{"compound": "(101)-oriented alpha-cristobalite SiO₂ with 4.9 Q3 Si-OH surface sites per nm²", "system": "band of the Hf-Cl stretch of Cl bonded to Hf (2 modes per cell) at the reacting site after the step O-HfCl3* + H2O2 → O-HfCl2(OOH)* + HCl (earlier: HfCl4 binds at O-H and loses Cl as HCl), lateral cell size 1.6 nm²", "method": "r2SCAN+rVV10", "remark": "such values missed their lab check in r2SCAN+rVV10; the product may have lower forms; less sure, as it couples to atoms that were held", "intensity-weighted average harmonic wavenumber [cm-1]": 355, "harmonic frequency with H replaced by D [cm-1]": 345}
{"compound": "adsorbate-free Mo(110)", "system": "band of the C-H stretch of CH bonded to two C and three Mo (the lower in wavenumber of 2 such; one mode per cell) at the reacting site after the step Pt(MeCp)Me3 → Pt(MeCp)Me2* + Me*, lateral cell size 1.1 nm²", "method": "rev-vdW-DF2", "remark": "other bonds also changed, which the equation doesn't show; the product may have lower forms", "mean bond distance of the stretching bonds [Å]": 1.114}
{"compound": "Ge", "system": "defect pair of a substitutional In atom and an interstitial H atom, at the measured lattice, charge 0, atom: Ge with 1 H at 1.57 Å and 3 Ge at 2.43 Å, 1.6 Å from the defect", "method": "r2SCAN ΔSCF", "remark": "such values missed their lab check; one k-point can split like atoms by about 0.3 eV", "ΔEB(Ge 2p) relative to the perfect crystal [eV]": 0.25, "initial-state component of the germanium 2p XPS chemical shift, referenced to the defect-free host [eV]": 0.19, "core-hole screening component of the germanium 2p XPS chemical shift vs. the defect-free crystal [eV]": 0.06}
{"compound": "model 4 of a 4H-SiC slab with SiO₂-covered polar surfaces", "system": "regular C-C bond with added 2 H (charge 0; 0.6 Å into the 4H-SiC from the interface at the Si face (0001) of 4H-SiC; nearest its centre are C at 0.4 Å, H at 1.1 Å and C at 1.3 Å) in a stack", "method": "PBEsol on HSE06 geometries", "remark": "atoms' shifts narrowly missed their lab check; one small model of the interface; the named bond stays whole, and another breaks", "initial-state O 1s XPS shift produced by the defect at a single atomic site 3.5 Å from its center [eV]": 0.00, "initial-state Si 2p XPS shift produced by the defect at a single atomic site 3.5 Å from its center [eV]": -0.27, "initial-state Si 2p XPS shift produced by the defect at a single atomic site 3.6 Å from its center [eV]": -0.11, "defect-induced O 1s BE shift without final-state effects (mean of 2 atoms 3.7 Å from the defect center) [eV]": 0.01, "initial-state Si 2p XPS shift produced by the defect at a single atomic site 3.8 Å from its center [eV]": -0.26, "initial-state O 1s XPS shift produced by the defect at a single atomic site 4.0 Å from its center [eV]": 0.03}
{"compound": "argutite (GeO₂)", "system": "defect pair of a N dopant on an O site and a Si dopant on a Ge site, 0 charge state, S = 1/2, near-C2v symmetry", "method": "PBEsol on HSE06 geometries", "combined contribution of all germanium atoms to the net spin magnetisation [electrons]": -0.01, "combined contribution of all nitrogen atoms to the net spin magnetisation [electrons]": 0.79, "combined contribution of all oxygen atoms to the net spin magnetisation [electrons]": 0.23, "combined contribution of all silicon atoms to the net spin magnetisation [electrons]": -0.01}
{"compound": "reaction Ir(cyclo[CCHCHCHCH])* → Ir* + cyclo[CCHCHCHCH]* on Si-terminated IrSi(011) (axes b < a < c) precovered with 15.3 Si per nm²", "system": "simulation cell of 1.57 nm² in the surface plane", "method": "harmonic transition-state theory on optB88-vdW//rev-vdW-DF2", "remark": "the same calculation in rev-vdW-DF2 missed its lab check on clean surfaces' barriers; an adsorbed state may be short-lived; the saddle has no imaginary mode on a rigid slab; the layer is metastable", "base-10 logarithm of the forward reaction rate constant in s⁻¹ at 200 °C": 2.2, "base-10 logarithm of the forward reaction rate constant in s⁻¹ at 300 °C": 4.1, "base-10 logarithm of the forward reaction rate constant in s⁻¹ at 400 °C": 5.5}
{"compound": "reaction Rh(EtCp)(cod)* → Rh(cod)* + (EtCp)* on Rh(211) precovered with 7.3 CO per nm²", "system": "1.78 nm² cell, cod: 1,5-cyclooctadiene", "method": "rev-vdW-DF2", "rhodium-carbon distance in the activated complex (bond being broken) [Å]": 2.84, "transition-state imaginary-mode wavenumber with immobile slab atoms, sign dropped [cm-1]": 61, "net QTAIM charge on the adsorbate in the transition state [e]": 0.68, "zero-point energy correction to the forward activation energy [eV]": -0.06}
{"compound": "interstitial oxygen near the interface between amorphous SiO₂ and the underlying amorphous InGaZnO₄", "system": "5.7 Å inside amorphous InGaZnO₄ from interface 1, coordinated by 1 In, 1 O and 1 Zn in the +2 charge state and by 2 Ga, 1 In and 1 Zn in the -2 state", "method": "TASK", "remark": "one site in one model; a metastable level in HSE06; the glass itself may hold the carrier; includes a wider rearrangement of the stack; the defect moves or rebonds away from this site; not converged with the cell's size; its depth differs with its charge; the same calculation in HSE06 missed its lab check", "Et − Ev (-1/-2), a-InGaZnO₄ [eV]": 0.74}